When LaY2SnN (lanthanum yttrium tin nitride) (P4/mmm, tetragonal) is calculated with DFT-r2SCAN, the average QTAIM atomic volume of La is 23.2 Å3, the average QTAIM atomic volume of Y is 17.8 Å3, the average QTAIM atomic volume of Sn is 44.0 Å3 and the average QTAIM atomic volume of N is 15.7 Å3. We ran DFT-r2SCAN on the Ti-Ir-Pd-Al compound TiIrPdAl (F-43m, cubic) and found that its average QTAIM atomic volume of Ti is 9.0 Å3, its average QTAIM atomic volume of Ir is 24.8 Å3, its average QTAIM atomic volume of Pd is 18.6 Å3 and its average QTAIM atomic volume of Al is 6.1 Å3. We ran r2SCAN+U on LiPu4F10 (lithium plutonium fluoride) (P-1, triclinic) and found that its average QTAIM atomic volume of Li is 4.0 Å3, its average QTAIM atomic volume of Pu is 20.9 Å3 and its average QTAIM atomic volume of F is 15.0 Å3. When Fr2KH3 (francium potassium hydride) (Immm, orthorhombic) is calculated with r2SCAN+rVV10, the average QTAIM atomic volume of Fr is 45.2 Å3, the average QTAIM atomic volume of K is 25.1 Å3 and the average QTAIM atomic volume of H is 20.0 Å3. We ran r2SCAN+rVV10 on N1 P2 S1 Sr6 (P2_1/c, monoclinic) and found that its average QTAIM atomic volume of Sr is 21.9 Å3, its average QTAIM atomic volume of P is 46.6 Å3, its average QTAIM atomic volume of N is 22.8 Å3 and its average QTAIM atomic volume of S is 35.3 Å3. When BaPd8As4 (barium palladium arsenide) (I4/m, tetragonal) is calculated with DFT-r2SCAN, the average QTAIM atomic volume of Ba is 28.6 Å3, the average QTAIM atomic volume of Pd is 17.5 Å3 and the average QTAIM atomic volume of As is 18.5 Å3. When KNa4H5 (C2/m) is calculated with DFT-r2SCAN, the average QTAIM atomic volume of K is 21.2 Å3, the average QTAIM atomic volume of Na is 10.3 Å3 and the average QTAIM atomic volume of H is 18.7 Å3. When tetrachlorostannane (SnCl4) (P2_1/c, monoclinic) is calculated with r2SCAN+rVV10, the average QTAIM atomic volume of Sn is 16.0 Å3 and the average QTAIM atomic volume of Cl is 33.2 Å3. When the Pd-Pt-Sn compound Pd4Pt5Sn4 (I4/m, tetragonal) is calculated with DFT-r2SCAN, the average QTAIM atomic volume of Pd is 16.4 Å3, the average QTAIM atomic volume of Pt is 18.8 Å3 and the average QTAIM atomic volume of Sn is 14.8 Å3. When Rb3NiO3 (rubidium nickel oxide) (C2/m, monoclinic) is calculated with r2SCAN+U, the average QTAIM atomic volume of Rb is 24.9 Å3, the average QTAIM atomic volume of Ni is 10.6 Å3 and the average QTAIM atomic volume of O is 17.5 Å3. We ran DFT-r2SCAN on Ca4Mn3RuSi4 (P-4m2) and found that its average QTAIM atomic volume of Ca is 14.9 Å3, its average QTAIM atomic volume of Mn is 14.2 Å3, its average QTAIM atomic volume of Ru is 21.1 Å3 and its average QTAIM atomic volume of Si is 29.7 Å3. When the Hf-Ti-Nb compound HfTi4Nb2 (R-3m, rhombohedral) is calculated with DFT-r2SCAN, the average QTAIM atomic volume of Hf is 22.9 Å3, the average QTAIM atomic volume of Ti is 14.9 Å3 and the average QTAIM atomic volume of Nb is 23.1 Å3. When the Y-Mg-Fe compound Y2MgFe2 (P4/mbm, tetragonal) is calculated with DFT-r2SCAN, the average QTAIM atomic volume of Y is 18.0 Å3, the average QTAIM atomic volume of Mg is 12.1 Å3 and the average QTAIM atomic volume of Fe is 30.7 Å3. We ran DFT-r2SCAN on Cl3 Nd7 O17 Se4 (P-1, triclinic) and found that its average QTAIM atomic volume of Nd is 16.7 Å3, its average QTAIM atomic volume of Se is 15.5 Å3, its average QTAIM atomic volume of Cl is 31.3 Å3 and its average QTAIM atomic volume of O is 14.3 Å3. When Ba2NiF6 (barium nickel fluoride) (I4/mmm, tetragonal) is calculated with r2SCAN+U, the average QTAIM atomic volume of Ba is 22.9 Å3, the average QTAIM atomic volume of Ni is 8.5 Å3 and the average QTAIM atomic volume of F is 13.3 Å3. We ran r2SCAN+rVV10 on C6H11ClNO2Rh (P-1, triclinic) and found that its average QTAIM atomic volume of N is 9.2 Å3, its average QTAIM atomic volume of H is 6.5 Å3, its average QTAIM atomic volume of Rh is 18.8 Å3, its average QTAIM atomic volume of C is 9.3 Å3, its average QTAIM atomic volume of O is 19.9 Å3 and its average QTAIM atomic volume of Cl is 32.0 Å3.